bare (0001) surface of α-Al2O3, etch step *OH + *OH → *O + H2O(g) (H2O forming from OH and a neighbouring OH; once the site has reacted with 2 HCl), in-plane supercell area: 1.37 nm2
functional: rev-vdW-DF2//r2SCAN+rVV10
remark: not checked against measurements; the initial surface may have a lower form
activation energy: 1.39 eV
backward barrier from the adsorbed product state: 0.04 eV
overall barrier height with desorption, max(Ej − Ei) for state j after state i: 2.53 eV

cubic Cs (Im-3m, cubic), r2SCAN-optimized geometry
functional: r2SCAN+SOC + Boltzmann transport with a constant relaxation time
remark: the same calculation in r2SCAN missed its lab check on Hall coefficients for a constant mean free path
low-field Hall coefficient R0 at T = 295 K: -7.42 ×10⁻¹⁰ m³/C